First-principles data

With rev-vdW-DF2, we obtain for the dissociation step *CCHCHCHC → *CHCHCHC + *C on the (111) facet of Pt (remark: not checked against measurements) a ΔE of reaction with adsorbates at infinite separation of 0.67 eV. Calculations on a single W-for-Si substitution 5.1 Å under the mixed Si–Ti termination of Ti5Si3(0001) with RPBE on rescaled rev-vdW-DF2 geometries (remark: the same calculation in rev-vdW-DF2 missed its lab check on pure metals; run without spin, though it may be magnetic) yield a substitution energy of W for Si relative to bulk W and bulk Si of 3.13 eV. Calculations on a single Mg atom adsorbed on clean TiN(100) with rev-vdW-DF2 (remark: the same calculation in r2SCAN+rVV10 missed its lab check on barriers; the search for paths was incomplete; the program warned about an electronic state) yield an Ea for hopping along the fast-diffusion direction of 0.199 eV. With binary-encounter-Bethe (BEB) theory on G0W0 levels//ωB97X-D3(BJ), we obtain for gaseous WO(OH)2 (name: dihydroxooxotungsten) (remark: not checked against measurements) a total electron-impact ionization cross section Q_ion(50 eV) of 10.0 Å², a total electron-impact ionization cross section Q_ion(70 eV) of 10.8 Å², a total electron-impact ionization cross section Q_ion(100 eV) of 10.8 Å², a total electron-impact ionization cross section Q_ion(200 eV) of 8.99 Å², a total electron-impact ionization cross section Q_ion(500 eV) of 5.51 Å² and a total electron-impact ionization cross section Q_ion(1000 eV) of 3.41 Å². With r2SCAN+rVV10, we obtain for a 6-layer stack of WS2 in AbA BcB CaC BcB CaC BcB stacking (sites lettered from the bottom, anions in capitals) an interlayer gap d between layers 1 and 2 from the bottom, measured between facing atomic planes of 3.130 Å, an interlayer gap d between layers 2 and 3 from the bottom, measured between facing atomic planes of 3.119 Å, an interlayer gap d between layers 3 and 4 from the bottom, measured between facing atomic planes of 3.117 Å, an interlayer gap d between layers 4 and 5 from the bottom, measured between facing atomic planes of 3.118 Å and an interlayer gap d between layers 5 and 6 from the bottom, measured between facing atomic planes of 3.129 Å. With DFT-r2SCAN, we obtain for an O atom (bonded to 3 Ga; 1.70 Å from the defect) at an O vacancy holding two H (charge +2; as one H on metal and a hydroxyl; the missing O was bonded to 3 Ga; nearest metals Ga at 1.5 Å, Zn at 2.9 Å, Ga at 3.0 Å, Ga at 3.0 Å and Ga at 3.0 Å) in amorphous InGaZnO_x (In/Ga/Zn molar ratio 1/4/1) (remark: not checked against measurements; a learned potential made the glass; includes a lasting rearrangement of the glass; without the cell's charged background, about 0.2 eV higher per unit of positive charge; with the core hole its sign may differ) an initial-state O 1s binding energy relative to the average for oxygen in the defect-free film of 0.44 eV and an O 1s binding energy shift in the initial-state approximation, relative to the same atom without the defect of 0.37 eV. Calculations on the ligand-release step Mo((CH3)3CN)2(N(CH3)2)2_ads → Mo((CH3)3CN)(N(CH3)2)2_ads + (CH3)3CN_ads on H-precovered Mo(321) (7.8 H per nm²) (1.67 nm² cell) with RPBE//rev-vdW-DF2 (remark: the clean surface's value is doubtful) yield a difference in gas-referenced transition-state energy between the covered and clean surfaces (covered − clean) of 0.39 eV. Calculations on interstitial O near the HfO2/Si(001) interface (0.9 Å into the amorphous HfO2 from interface 2, the lower (001) face of Si against HfO2, bonded to 1 Hf + 1 Si at charge 0, bonded to 1 Hf + 1 Si at charge -2, Fermi level at the VBM of Si, against O2 molecules) with DFT-HSE06 (remark: one site in one model; not checked against measurements) yield a formation energy of the -2 charge state of -0.21 eV. With DD-RSH-CAM, we obtain for interstitial Ru in MgZn3Se4 (P-43m) (an ordered alloy) (remark: a lower state may be missing; this method missed its lab check on levels) a ZPL for capture of a valence-band hole (initial charge state 0) of 2.20 eV, a Franck–Condon shift for hole capture at charge 0 of 0.32 eV, an average phonon energy for hole capture in charge state 0 of 28 meV, a lower-bound estimate of the Huang–Rhys parameter S for hole trapping in charge state 0 of 11.2, a classical barrier height Eb for nonradiative h⁺ capture at q = 0 of 2.79 eV and a vertical emission energy for radiative hole capture by the 0 state of 1.88 eV. Calculations on the complex formed by a missing S atom and Se on the S site in 2H-MoS2 (2H polytype, at the measured lattice, charge 0, atom: Mo with 4 S at 2.36 to 2.39 Å and 1 Se at 2.51 Å, 2.4 Å from the defect) with r2SCAN ΔSCF (remark: such values missed their lab check, which had only other elements) yield a Mo 3d binding energy shift with respect to the pristine bulk of -0.21 eV, an initial-state component of the molybdenum 3d XPS chemical shift, referenced to the defect-free host of -0.10 eV and a final-state relaxation contribution to the Mo 3d BE shift from the perfect-lattice value of -0.11 eV. With DFT-HSE06, we obtain for the complex formed by Zn on the Ga site and N on the P site in 3C-GaP (in its lowest form at each charge) (remark: not checked against measurements) a change in defect formation energy at -1.5% volumetric strain under hydrostatic deformation, charge state -1, Fermi level at the VBM of -188 meV, a change in defect formation energy at +1.5% volumetric strain under hydrostatic deformation, charge state -1, Fermi level at the VBM of 178 meV, a ΔEf at -2% biaxial strain in the (001) plane, lowest-energy defect orientation, q = -1, EF = E_VBM of -378 meV, a ΔEf at +2% biaxial strain in the (001) plane, lowest-energy defect orientation, q = -1, EF = E_VBM of 124 meV, a change in defect formation energy at -1% strain under uniaxial stress along [110] for charge state -1, most favorable orientation, Fermi level at the VBM of -135 meV and a change in defect formation energy at +1% strain under uniaxial stress along [110] for charge state -1, most favorable orientation, Fermi level at the VBM of 28 meV. With DFT-HSE06, we obtain for an O vacancy with added F near the interface of amorphous SiO2 on amorphous InGaZnO4 (1.6 Å into the amorphous SiO2 from interface 1) (remark: one site in one model; includes a wider rearrangement of the stack; not checked against measurements) an Eb (positive if bound) vs. interstitial F 3.8 Å into amorphous SiO2, EF at the valence band maximum of amorphous InGaZnO4 of 2.82 eV.